DFT results

[PBE+D3] beta-Si3N4 [P63/m, No. 176], starting from the P63 structure (remark: doubtful: it includes the strain energy of another functional's geometry): total-energy difference E − E_P31c = -2.64 meV per atom
[DFT-PBE] γ-Ge3N4 [Fd-3m]: total-energy difference E − E_P31c = 107.0 meV per atom